Computed values

Calculations on the (010) surface of VInF3 in C2/m (8.0 Å film) with HSE yield a net magnetic moment of 0.5 μB per atom.